First-principles data

| compound | system | method | remark | NQCC C_Q for Ga-71 [MHz] | quadrupolar asymmetry |
|---|---|---|---|---|---|
| Ga-Zn-O in the amorphous phase (Ga:Zn at. ratio 1:1) | Ga atom (with a share of the trapped electrons; neighbours O at 1.86, 1.91 and 1.93 Å; nearest metal Zn at 2.43 Å; 1.45 Å from the defect) at an O vacancy (charge 0; the missing O was bonded to 1 Ga and 2 Zn; nearest metals Ga at 1.4 Å, Zn at 1.5 Å, Zn at 1.8 Å, Ga at 3.3 Å and Ga at 3.4 Å) | HSE06 on r²SCAN geometries | such values missed their lab check; a learned potential made the glass | -23.5 | 0.33 |